r²SCAN+rVV10 predicts that C8H10N4O5 [#2] has a single-crystal elastic constant C24 of 0.8 GPa, a single-crystal elastic constant C25 of -0.6 GPa, a single-crystal elastic constant C26 of -1.6 GPa, a single-crystal elastic constant C34 of 2.4 GPa, a single-crystal elastic constant C35 of 3.0 GPa and a single-crystal elastic constant C36 of -2.2 GPa.

r²SCAN+rVV10 predicts that C36H26Cd2Cl4N8 [P-1] has a shortest C–H bond length of 1.08 angstrom, a shortest C–N bond length of 1.33 angstrom, a shortest Cd–N bond length of 2.29 angstrom and a shortest Cd–Cl bond length of 2.46 angstrom.

r²SCAN gives Pd2RhCr [#123] a magnetic moment per atom of 0.00 μB per atom.

r²SCAN+rVV10 predicts that C18H20N2O4S2 [#2] has an average Bader volume of C of 10.1 Å3, an average Bader volume of H of 6.4 Å3, an average Bader volume of O of 17.8 Å3, an average Bader volume of N of 15.7 Å3 and an average Bader volume of S of 6.8 Å3.

r²SCAN gives RhMn3Li3S8 [#166] a magnetic moment per atom of 0.23 μB per atom.

r²SCAN+rVV10 gives ordered Rb0.5Li0.5Cl [#63] a bulk modulus B_0 of 22 GPa.

r²SCAN+rVV10 gives C6H16N6NiS2 [#2] a per-atom electron population of the occupied H(1s) states of 0.6, a centroid of the occupied H 1s PDOS (E_VBM = 0) of -6.41 eV, a per-atom electron population of the occupied S(3p) states of 4.4 and a centroid of the occupied S 3p PDOS (E_VBM = 0) of -2.95 eV.

r²SCAN gives Au4AgCa5 [#123] a calculated energy gap including spin-orbit interaction of 0.00 eV.

r²SCAN gives GaNi4Nb [#12] a L* of 79, a CIELAB red-green coordinate a* of 0.00, a b* coordinate in CIELAB colour space of -2 and a colour coordinate C* (CIELAB) of 2.

r²SCAN predicts that ZrPbO4 [#88] has an energy separation between the two highest valence bands of 0.08 eV.

r²SCAN+rVV10 gives MgSn5Te6 [C2/m] a bulk modulus B_0 of 47 GPa.

HSE06 gives (H3O)Ag(HSO4)2 [P21/c] a calculated minimum direct energy gap of 5.63 eV and a calculated energy gap including spin-orbit interaction of 5.52 eV.

r²SCAN predicts that LaZrPd2 [P4/mmm] has a La 5d PDOS at E_F (states/eV/La atom) of 1.23, a La 4f PDOS at E_F (states/eV/La atom) of 0.12, a Zr 4d PDOS at E_F (states/eV/Zr atom) of 1.00 and a Pd 4d PDOS at E_F (states/eV/Pd atom) of 0.19.

r²SCAN gives Sn6Cu6Ca [#71] a density of electronic states at ε_F of 0.30 per eV per atom.

r²SCAN predicts that Pd8Ti2As [#71] has a mean Bader effective charge Q_B of Ti of 1.59 e, a mean Bader effective charge Q_B of Pd of -0.42 e and a mean Bader effective charge Q_B of As of 0.19 e.

r²SCAN+U predicts that Ca2PbNpO6 [R3] has a calculated E_gap of 2.34 eV.

r²SCAN predicts that KBaB5O9 [P21/c] has an electron effective mass along the b axis of 0.62 m_0, a [101]-direction electron mass of 0.67 m_0 and a m_e* at 24° from a of 0.83 m_0.

r²SCAN+U+rVV10 shifted to the HSE06 gap gives FeAuI4 [I-4] a n_o(589 nm) of 3.73 and a refractive index along the c axis at 589 nm of 4.63.

r²SCAN gives Sn2MnZr3Hf3 [#189] a Fermi-level DOS including spin-orbit effects of 0.69 per eV per atom.

r²SCAN gives the 119Sn Mössbauer spectrum of AgAu4Sn [C2/m] a Sn isomer shift relative to CaSnO3 or SnO2 of 2.21 mm/s, a Sn quadrupole splitting of 0.29 mm/s, an EFG V_zz (Sn) of -3.28 ×10²¹ V/m² and a η of the EFG at Sn of 0.57.

HSE06 gives AcPm2Na3S6 [#12] (remark: 4f levels left out) a calculated minimum direct energy gap of 3.49 eV, a calculated energy gap including spin-orbit interaction of 3.20 eV and a calculated lowest direct energy gap with spin–orbit effects of 3.45 eV.

r²SCAN gives Mn3GeN [#140] a J_s of 0.60 T and a spin polarisation P(E_F) of -24 %. In experiments on it, the saturation moment per atom is 0.158 μB (T4 tetragonal, approximate, extrapolated to 0 K and infinite field).

r²SCAN gives Ni3Sc2Ge4 [#64] a mean atomic volume of 14.7 A^3/atom.

r²SCAN+rVV10 predicts that C6H14Cl2Na2O9S2 [#15] has an electron m* (∥ c) of 0.74 m_0 and an electron effective mass along the b axis of 2.4 m_0.

r²SCAN predicts that Zn6Cu3La2 [#189] has a mean Bader effective charge Q_B of La of 1.47 e, a mean Bader effective charge Q_B of Cu of -0.63 e and a mean Bader effective charge Q_B of Zn of -0.17 e.

r²SCAN predicts that the 119Sn Mössbauer spectrum of InSn5 [Cmmm] has a mean isomer shift δ with respect to CaSnO3 or SnO2 of 2.90 mm/s.

r²SCAN predicts that Pd12NbMg3 [#123] has a worst-axis ρ_0λ of 18.0 ×10⁻¹⁶ Ω m².

r²SCAN gives ZnPdGd [#189] a bulk modulus B_0 of 93 GPa.

r²SCAN+rVV10 gives AgTe5 [#63] a Re(ε) at 633 nm of -26 and an imaginary part of the dielectric constant at a wavelength of 633 nm of 19.

r²SCAN gives Hf4Ir7Ga6 [Im-3m] a ΔH_f of -0.78 eV atom⁻¹.

r²SCAN predicts that ZnPdSrSi2 [#119] has a mean Bader effective charge Q_B of Sr of 1.36 e, a mean Bader effective charge Q_B of Pd of -0.79 e, a mean Bader effective charge Q_B of Zn of 0.14 e and a mean Bader effective charge Q_B of Si of -0.36 e.

r²SCAN predicts that Fe17Ce2N3 [#166] has a shortest Fe–N bond length of 1.91 angstrom, a closest Fe–Fe contact distance of 2.41 angstrom and a shortest Ce–N bond length of 2.53 angstrom.